## monoclinic ordered Sn0.5Ge0.5Se2 (P2_1/m), two-dimensional crystal, N = 2 layers
rev-vdW-DF2 results
EA: 5.89 eV

## monoclinic In8MgSe7 (Cm), near configuration
HSE06 hybrid DFT results
remark: doubtful: it includes the strain energy of another functional's geometry
defect pairing energy (negative when pairing is favourable): -1.294 eV

## monoclinic Nb2Se9 (C2/c), neutral vacancy on the Se sublattice (site 5 of 5), 44-atom supercell, Se-rich conditions
vdW-DF results
remark: doubtful: it includes the strain energy of another functional's geometry
E_f: 0.44 eV

## monoclinic ScCu4Ga3O8 (P2/m), Cd-on-Ga substitution (site 3 of 3), 1 of 6 replaced
r2SCAN meta-GGA results
ΔE_sub: 2.88 eV

## monoclinic TaNbMo2As8 (Pm)
DFT (PBEsol) results
longitudinal sound velocity vl (polycrystalline): 5.610 km/s
polycrystalline transverse sound velocity: 3.269 km/s
Debye temperature (elastic): 418.9 K

## trigonal In3Ga3N4As2 (P3m1), Sn-on-Ga substitution (site 2 of 3), 1 of 9 replaced
DFT (PBEsol) results
ΔE_sub: 0.62 eV

## UB2O6 (C2), sheet, 3 layers
rVV10 results
cleavage energy Ecl: 0.44 J/m2

## chalcopyrite CuAlS2 (I-42d), Ti substituting for Cu, 1 in 8
DFT (PBEsol) results
remark: doubtful: the moment doesn't fit the electron count, so bands are partly filled on this k-mesh
total spin magnetic moment of the cell: 2.852 Bohr magnetons
maximum local spin moment: 1.510 Bohr magnetons